[HSE06 on r²SCAN+rVV10 geometries] cation-codoped polar orthorhombic HfO₂ containing La (6.25% of cation sites) and Ta (6.25% of cation sites), epitaxially strained to the (001) plane of the polar phase at +2% biaxial strain, in its own lowest-energy orientation, single Hf₂₈La₂Ta₂O₆₄ SQS (remark: not checked against measurements): calculated electronic band gap (counting any defect levels) = 5.34 eV
[HSE06 on r²SCAN+rVV10 geometries] Pbcn HfO₂ doped with Mg at a cation-site fraction of 3.12%, with O-site vacancy fractions of 1.56% compensating and 1.56% uncompensated, fully relaxed Hf₃₁MgO₆₂ supercell, one special quasi-random structure (remark: not checked against measurements): calculated electronic band gap (counting any defect levels) = 2.59 eV
[r2SCAN] nonpolar orthorhombic Pbcn polymorph of HfO₂ at cation fractions of 3.12% Ba and 3.12% W, fully relaxed Hf₃₀BaWO₆₄ supercell, one special quasi-random structure (remark: not checked against measurements): calculated electronic band gap (counting any defect levels) = 3.22 eV
[HSE06 on r²SCAN+rVV10 geometries] wurtzite GaN with 16.7% Mg and 16.7% Si on the cation sublattice, (0001) thin film, in-plane biaxial strain 0%, one Ga₃₂Mg₈Si₈N₄₈ quasirandom supercell, homogeneous ferroelectric switching along the path through the planar h-BN-like configuration: calculated electronic band gap (at the transition state) = 2.97 eV
[r2SCAN] layered hexagonal (held flat) GaN with Be on 4.17% of the cation sites and Ti on 4.17% of the cation sites, stress-free, one quasi-random Ga44Be2Ti2N48 cell (remark: the same calculation in HSE06 missed its lab check): calculated electronic band gap (counting any defect levels) = 2.00 eV
[PBEsol] single ZrOI₂ sheet adopting the NbOI₂ crystal structure, relaxed from a polar initial structure (remark: not checked against measurements; it has no polar well): calculated electronic band gap = 0.92 eV
[r²SCAN+rVV10] bilayer of PtSSe (S-Pt-Se from the bottom) in AbC BcA stacking, stacking written from the bottom layer up, anion sites capitalized (remark: not checked against measurements): calculated electronic band gap = 1.04 eV
[HSE06 on r²SCAN+rVV10 geometries] Ba/Ta-codoped Hf₀.₅Zr₀.₅O₂ in the antipolar Pbca phase, 3.12 cation% Ba and 6.25 cation% Ta, fully relaxed Zr₁₅Hf₁₄Ta₂BaO₆₄ supercell, one special quasi-random structure (remark: not checked against measurements): calculated electronic band gap (counting any defect levels) = 4.85 eV
[HSE06 on r²SCAN+rVV10 geometries] polar orthorhombic (Pca21) HfO2 with Sr on 6.25% of the cation sites and compensating vacancies on 3.12% of the O sites, (111) film at -2% biaxial strain, one quasi-random Hf30Sr2O62 cell, uniform polarization reversal with the polar and spacer layers swapping roles: calculated electronic band gap (at the transition state) = 5.38 eV
[LDA] tetragonal (P42/nmc) Hf0.5Zr0.5O2 with Tm on 12.5% of the cation sites and compensating vacancies on 3.12% of the O sites, stress-free, one quasi-random Hf14Zr14Tm4O62 cell (remark: not checked against measurements; 4f levels left out): calculated electronic band gap (counting any defect levels) = 3.86 eV
[HSE06 on r²SCAN+rVV10 geometries] cation-codoped polar orthorhombic ZrO₂ containing Sr (3.12% of cation sites) and Mo (3.12% of cation sites), zero stress, one Zr₃₀SrMoO₆₄ SQS supercell, coherent switching path through the t-phase: calculated electronic band gap (at the transition state) = 3.46 eV
[HSE06 on r²SCAN+rVV10 geometries] antipolar orthorhombic Pbca ZrO₂ with an erbium cation fraction of 6.25% and a compensating oxygen-vacancy concentration of 1.56% of O sites, epitaxially strained to the (001) plane of the polar phase at +2% biaxial strain, in its own lowest-energy orientation, single Zr₃₀Er₂O₆₃ SQS (remark: not checked against measurements; 4f levels left out): calculated electronic band gap (counting any defect levels) = 4.96 eV
[HSE06 on r²SCAN+rVV10 geometries] Pca21 ZrO₂ with Se replacing 6.25% of the anions, zero stress, Zr₃₂O₆₀Se₄ supercell, homogeneous switching via Pbcm with O atoms crossing the cation planes: calculated electronic band gap (at the transition state) = 3.13 eV
[r²SCAN+rVV10] rock salt-type Al₀.₇₅Sc₀.₂₅N:Mg,Si (4.17% Mg, 4.17% Si, relative to all cations), fully relaxed Al₃₂Sc₁₂Si₂Mg₂N₄₈ supercell, one special quasi-random structure (remark: the same calculation in HSE06 missed its lab check): calculated electronic band gap (counting any defect levels) = 2.16 eV
[HSE06] P42/nmc tetragonal HfO₂ containing 6.25% scandium and 3.12% molybdenum on the metal sites, fully relaxed Hf₂₉Sc₂MoO₆₄ supercell, one special quasi-random structure (remark: not checked against measurements; the tetragonal cell is distorted, and is tetragonal only on average): calculated electronic band gap (counting any defect levels) = 3.81 eV
[HSE06 on r²SCAN+rVV10 geometries] polar o-HfO₂ with 12.5% of the cations replaced by Al and 3.12% of the O sites left vacant as compensation, (001)-oriented film at -2% epitaxial strain, biaxial, one Hf₂₈Al₄O₆₂ special quasirandom structure, uniform switching in which polar layers become spacers and vice versa (remark: a more distorted form of the stress-free polar phase is lower): calculated electronic band gap (at the transition state) = 5.65 eV
[HSE06 on r²SCAN+rVV10 geometries] wurtzite GaN with 8.33% Ca and 8.33% Ti on the cation sublattice, (0001) film, in-plane biaxial strain 0%, a single quasi-random Ga₄₀Ca₄Ti₄N₄₈ configuration (remark: this method missed its lab check): calculated electronic band gap (counting any defect levels) = 2.98 eV
[PBEsol] Na-Al co-doped h-BN-like ZnO (25% Na, 25% Al of cation sites), constrained to be planar, fully relaxed Zn₂₄Na₁₂Al₁₂O₄₈ supercell, one special quasi-random structure (remark: the same calculation in HSE06 missed its lab check): calculated electronic band gap (counting any defect levels) = 0.93 eV
[HSE06 on r²SCAN+rVV10 geometries] polar orthorhombic (Pca21) HfO2 with In on 6.25% of the cation sites and compensating vacancies on 1.56% of the O sites, (111) film at 0% biaxial strain, one quasi-random Hf30In2O63 cell, uniform polarization reversal with the polar and spacer layers swapping roles (remark: another path to the same state is lower): calculated electronic band gap (at the transition state) = 5.00 eV
[optB86b-vdW] AbC BaC-stacked antiparallel heterobilayer of CdI₂-type ZnBr₂ (top) and ZrS₂ (bottom), stacking written from the bottom layer up, anion sites capitalized, lattice mismatch fully accommodated by strain (remark: not checked against measurements): calculated electronic band gap = 1.19 eV
[r2SCAN] zinc blende ZnO with Na on 4.17% of the cation sites and compensating vacancies on 2.08% of the O sites, stress-free, one quasi-random Zn46Na2O47 cell (remark: the same calculation in HSE06 missed its lab check): calculated electronic band gap (counting any defect levels) = 1.09 eV
[HSE06 on r²SCAN+rVV10 geometries] antipolar orthorhombic Pbca ZrO₂ with a gadolinium cation fraction of 12.5% and a compensating oxygen-vacancy concentration of 3.12% of O sites, epitaxially strained to the (001) plane of the polar phase at 0% biaxial strain, in its own lowest-energy orientation, single Zr₂₈Gd₄O₆₂ SQS (remark: not checked against measurements; 4f levels left out): calculated electronic band gap (counting any defect levels) = 5.19 eV